Simulation summary

Y2TaNbO8 (P-4m2), -1.5% biaxial strain in the (100) plane, other dimensions held
functional: HSE06@PBE
computed Eg (direct): 4.358 eV

Cu5 Mn1 O4 (#41)
functional: PBE+U
heat of formation: -0.82 eV per atom

GeSi3 (P3m1), -2.4% biaxial strain in the (0001) plane
functional: GFN1-xTB (tight binding)
volume per atom: 21.8 A^3/atom

Mo1 Te4 V1 (#187), +1.5% biaxial strain in the (0001) plane
functional: DFT (LDA)
density of electronic states g(E) within roughly 0.2 eV on either side of the Fermi level: 0.401 states/eV per atom
spin polarization near the Fermi level: -27.88 %
maximum atom-resolved spin moment: 0.724 μB

N3 Sc2 Y1 (#123)
functional: DFT (r2SCAN)
volume per atom: 12.6 A^3/atom

As1 In4 P2 Sb1 (#160)
functional: DFT (PBE)
minimum optical phonon frequency ω_min at the Γ point (imaginary modes negative): 30.78 cm-1

Mg1 O2 Zn1 (#156), +1.6% uniaxial strain along [0001]
functional: HSE06@PBE
computed electronic band gap: 3.42 eV
experiment: Mg0.5Zn0.5O (alloy): band gap = 4.5 eV (film)

S1 Sb2 Se1 Te1 (#160), +0.75% biaxial strain in the (0001) plane
functional: revPBE+D3(BJ)
me*: 0.25 m₀